SnLi₂Se₃ [Cmc2₁, no. 36] / r²SCAN+rVV10 / crystallographic density D_x: 4.06 g/cc / ΔE vs. competing phases: 15 meV/atom / crystal binding energy relative to isolated atoms: 3.40 eV atom⁻¹; vs experiment: SnLi2Se3 (monoclinic): density = 4.078 g/cm³ (single crystal, calculated from X-ray cell)
GaSc₃C [Pm-3m, no. 221] / r²SCAN+rVV10 / crystallographic density D_x: 4.06 g/cc / ΔE vs. competing phases: -150 meV/atom / crystal binding energy relative to isolated atoms: 5.48 eV atom⁻¹ / DOS at E_F: 0.07 per eV per atom
MnP-type ZrTe [Pnma] / r²SCAN / crystallographic density D_x: 7.33 g/cc / ΔE vs. competing phases: 25 meV/atom / crystal binding energy relative to isolated atoms: 4.99 eV atom⁻¹ / DOS at E_F: 0.37 per eV per atom
In₂Mg₅Ba [Immm, no. 71] / r²SCAN / crystallographic density D_x: 3.67 g/cc / ΔE vs. competing phases: 12 meV/atom / crystal binding energy relative to isolated atoms: 2.17 eV atom⁻¹ / DOS at E_F: 0.36 per eV per atom
MgCs₄Cl₆ [R-3c, no. 167] / r²SCAN+rVV10 / crystallographic density D_x: 3.38 g/cc / ΔE vs. competing phases: 21 meV/atom / crystal binding energy relative to isolated atoms: 3.49 eV atom⁻¹
K2Ba2O3 [C2/m] / r²SCAN / crystallographic density D_x: 3.91 g/cc / ΔE vs. competing phases: 32 meV/atom / crystal binding energy relative to isolated atoms: 4.09 eV atom⁻¹
CdSc₂N [Pmmn, no. 59] / r²SCAN / crystallographic density D_x: 5.39 g/cc / ΔE vs. competing phases: 73 meV/atom / crystal binding energy relative to isolated atoms: 4.66 eV atom⁻¹ / DOS at E_F: 0.30 per eV per atom
MgNi4O8 [R3m] / r²SCAN+U / crystallographic density D_x: 4.85 g/cc / ΔE vs. competing phases: 112 meV/atom
TiMn [Pm-3m] / r²SCAN / crystallographic density D_x: 6.13 g/cc / ΔE vs. competing phases: -14 meV/atom / crystal binding energy relative to isolated atoms: 4.07 eV atom⁻¹ / DOS at E_F: 0.90 per eV per atom
SrP₂ [P2₁/c, no. 14] / r²SCAN+rVV10 / crystallographic density D_x: 3.44 g/cc / ΔE vs. competing phases: 2 meV/atom / crystal binding energy relative to isolated atoms: 3.98 eV atom⁻¹
Sc₃SeS₂ [Immm, no. 71] / r²SCAN / crystallographic density D_x: 4.14 g/cc / ΔE vs. competing phases: 53 meV/atom / crystal binding energy relative to isolated atoms: 5.41 eV atom⁻¹ / DOS at E_F: 0.52 per eV per atom
NdLiO₂ [P2₁/c, no. 14] / r²SCAN / crystallographic density D_x: 6.15 g/cc / ΔE vs. competing phases: -9 meV/atom